Computed values

isolated Mn adatom on the bare InAs(110) surface
functional: r²SCAN+rVV10
remark: a lower site may have been missed
d_min(adatom–As) at the saddle point of the lowest-energy hopping path: 2.59 Å
perpendicular height at the transition state for the most favourable hop, referenced to the clean surface's highest atom: -0.04 Å
Bader partial charge at the lowest-barrier hop's transition state: 0.78 e
unsigned Hirshfeld spin moment of the adatom in the transition state for the easiest hop: 4.59 μ_B